Calculations on a neutral carbon vacancy (next to 1 Ta and 5 Ti) in TaTi4C5 (I4/m) (30-atom cell) with DFT-r2SCAN yield an electronic DOS in a window of about ±0.4 eV centered on the Fermi energy of 0.208 states/eV per atom. With SevenNet-l3i5 (machine-learned potential), we obtain for V2W (P-3m1) a G_Hill of 35.15 GPa, an E_VRH of 99.77 GPa, a stiffness matrix element C11 of 245.4 GPa, a stiffness matrix element C12 of 184.1 GPa, a stiffness matrix element C13 of 170.8 GPa and a stiffness matrix element C33 of 318.6 GPa.